DFT results

RhCu [P-6m2] by GGA-PBE → E_form 0.09 eV/atom
tetragonal KO6Sn2Y [P4/mmm] by r2SCAN meta-GGA → E_form -2.31 eV/atom
hexagonal BeLa2Sb2Te [P-6m2] by r2SCAN meta-GGA → E_form -0.83 eV/atom
rock-salt HgTe [Fm-3m] by MACE-MPA-0 (machine-learned potential) → E_form -0.04 eV/atom [measured: HgTe (cubic, F-43m): formation enthalpy -32.2 kJ/mol, or -0.167 eV/atom (298 K)]
hexagonal ReS4V [P-6m2] by GGA-PBE (remark: doubtful: it includes the strain energy of another functional's geometry) → E_form -0.64 eV/atom
monoclinic Hf2O8PbSi [P2] by MS2 → E_form -2.70 eV/atom
monoclinic MoSnTe4 [P2/m] by DFT-LDA (remark: doubtful: it includes the strain energy of another functional's geometry) → E_form -0.06 eV/atom
monoclinic InN3ScY [C2/m], 71% unlike-species pairs, C2/m ordering by r2SCAN meta-GGA → E_form -1.34 eV/atom
tetragonal Ba2O6TiZr [P4mm] by GGA-PBEsol → E_form -3.31 eV/atom
orthorhombic BaHfO6SrZr [Pmmm] by DFT-LDA (remark: doubtful: it includes the strain energy of another functional's geometry) → E_form -3.70 eV/atom
cubic ordered In0.75Sc0.25N [P-43m] by AM05 → E_form -0.34 eV/atom
tetragonal BiNbO6Sr2 [I4/m] by revTPSS → E_form -2.41 eV/atom